formula; symmetry; theory; calculated smallest direct gap [eV]
BaCaLuAsO6; P42/mmc; HSE06@PBE; 4.875
trigonal Al3 P2 Sb1; P3m1, No. 156; PBE0; 2.024
GeHfO4; Cmmm; GW (G₀W₀@PBEsol); 3.195
monoclinic ordered GeS0.25Se0.75; Pm, No. 6; HSE06@PBE; 1.587